| Crystal | Method | Result |
|---|---|---|
| CF2 + H3Si–NH2 insertion reaction | MP2 (PySCF) | ΔE‡_ins 12.03 kJ mol⁻¹ |
| SiCl2 + H3Si–GeH3 insertion reaction | CCSD(T) at the basis limit | ΔE‡_ins 72.26 kJ mol⁻¹; ΔE of reaction -143.80 kJ mol⁻¹ |
| SiF2 + H3Si–OH insertion reaction | CCSD(T) (PySCF, basis: cc-pV(T+d)Z, threshold: 3e-05) | ΔE‡_ins 31.19 kJ mol⁻¹ |
| the insertion of BF into H3Si-SiH3 | ωB97M-V (PySCF) | ΔE‡_ins 110.39 kJ mol⁻¹ |